DFT results

Formula, Symmetry, System, Method, Result, experimental value
HfMoN2, Pnnm, -1% uniaxial strain along [010], PBEsol, volume 11 Å³/atom, -
RuSi, P63/mmc, -, PBE, energy of formation -0.4 eV/atom, "RuSi (phase not stated): formation enthalpy -15.9 kcal/mol, or -0.345 eV/atom (298 K)"
CuNaBr2, P4/mmm, -, LDA, shear modulus (Hill average) 17.45 GPa; Young's modulus (Hill average) 46.56 GPa; elastic constant C11 67.94 GPa; elastic constant C12 45.14 GPa; elastic constant C13 26.35 GPa, -
TiGeO4, Cmmm, +1% biaxial strain in the (100) plane, PBE, theoretical band gap 1.1 eV, -